## Na2FeF5 (C2/c)
HSE results
calculated band gap: 5.01 eV

## BiGa2Se4 (P4/nnc)
r²SCAN results
calculated band gap: 2.38 eV